First-principles data

Within RPBE, P diffusion along the coincidence interface between Cu (111) and the N-terminated (0001) face of WC-type TaN (4:3 supercell match, relative rotation 30°, with the strain (-0.6% and -0.6%) applied to TaN) (remark: the same calculation in r2SCAN missed its lab check; an idealized interface) is found to have a relative energy of substitutional P, referenced to the most stable P state there of 0.00 eV and an energy of the P_Cu–V_Cu pair relative to the most stable P state there of 0.09 eV.